Computed values

## Au8Zn2Si (space group Cm, No. 8)
r²SCAN results
volume per atom: 17.4 Å^3/atom

## AlSe (space group P-6m2, No. 187)
r2SCAN+rVV10 results
energy separation between the two highest valence bands: 0.90 eV

## CoNiP6 (space group C2/m, No. 12)
r²SCAN results
Co-site Vzz: -2.67 ×10²¹ V/m²
asymmetry parameter η of the Co EFG tensor: 0.16
unsigned quadrupole coupling constant (QCC) of Co: 27.1 MHz
highest NQR transition frequency for Co: 5.79 MHz
Ni-site Vzz: -2.33 ×10²¹ V/m²
asymmetry parameter η of the Ni EFG tensor: 0.18

## Th2Zn17-type Sm2Zn17
r²SCAN results
Sm 5d orbital occupancy per atom: 3.3
normalized first moment of the occupied Sm 5d projected density of states about EF: -2.10 eV
Zn 3d orbital occupancy per atom: 10
normalized first moment of the occupied Zn 3d projected density of states about EF: -7.74 eV

## Mg9InGa2 (space group P4/mmm)
r²SCAN results
ħω_p: 7.34 eV
square root of the mean-square Fermi velocity: 10.7 ×10⁵ m/s
figure of merit ρ0λ: 10.2 ×10⁻¹⁶ Ω m²
lowest free-carrier plasma energy: 7.15 eV
maximum Drude plasma frequency: 7.44 eV
ρ0λ along the best axis: 9.93 ×10⁻¹⁶ Ω m²

## Zr3InN (space group P-1)
r²SCAN results
Zr–N nearest-neighbor distance: 2.24 Å
Zr–In nearest-neighbor distance: 2.92 Å

## C8H10O4 (space group P-1)
r2SCAN+rVV10 results
effective mass of electrons: 2.00 mₑ

## CsNbSe3 (space group Cmc21)
r2SCAN+rVV10 results
volume per atom: 30.2 Å^3/atom

## FeGeP6 (space group C2/m, No. 12)
r²SCAN results
ΔEf: -0.13 eV per atom

## TiCuGa (space group Cmcm)
r²SCAN results
Ti-site Vzz: -1.59 ×10²¹ V/m²
asymmetry parameter η of the Ti EFG tensor: 0.54
unsigned quadrupole coupling constant (QCC) of Ti: 9.47 MHz
highest NQR transition frequency for Ti: 1.97 MHz
Cu-site Vzz: -0.85 ×10²¹ V/m²
asymmetry parameter η of the Cu EFG tensor: 0.71

## C19H31ClN2O (space group P1, No. 1)
r2SCAN+rVV10 shifted to the HSE06 gap results
refractive index n (λ → ∞): 1.64
ε_inf: 2.70
index of refraction at 589 nm: 1.67
static electronic birefringence: 0.116
birefringence Δn at 589 nm: 0.129
Abbe number Vd: 44

## Y2Rh5Ga2Sb (space group P4/mbm, No. 127)
r²SCAN results
Rh–Ga nearest-neighbor distance: 2.46 Å
Y–Ga nearest-neighbor distance: 2.79 Å
Rh–Sb nearest-neighbor distance: 2.80 Å